DFT results

Np₂NSb (R3̄m, #166), (112̄0) surface plane, thickness t = 6.7 Å by DFT (LDA) => workfunction 3.48 eV
Hf3Ge2 (P4/mbm), Co substituting for Hf (4-fold site), 1 in 18 by DFT-PBEsol => ΔE_sub 1.79 eV
TaMo₂TiS₈ (P6̄m2, #187), Se substituting for S (SeS) (site 1 of 4), x_Se = 12.5% by MS1 => N(E) within ~0.4 eV of E_F 0.294 states/eV per atom
Cd2OSe (I-42d), (110) surface, 7.9 Å film by DFT-HSE06 => average nearest-neighbor distance 2.248 Å, slab thickness d between the centres of the outermost atoms 6.635 Å, closest atom–atom distance 2.082 Å